Simulation summary

At the OFR2 level, orthorhombic Ni7Pd5 [No. 65] shows an average DOS within approximately ±0.4 eV of the Fermi level of 1.347 states/eV per atom, a spin polarisation in the vicinity of the Fermi level of -62.90 % and a largest atomic spin magnetic moment of 0.801 μB.
According to GGA-PBEsol, Fe replacing Ni in tetragonal NiRh2Ti [No. 123] (1 out of 8) has an average DOS within approximately ±0.4 eV of the Fermi level of 0.885 states/eV per atom, a spin polarisation in the vicinity of the Fermi level of -0.54 % and a largest atomic spin magnetic moment of 2.129 μB.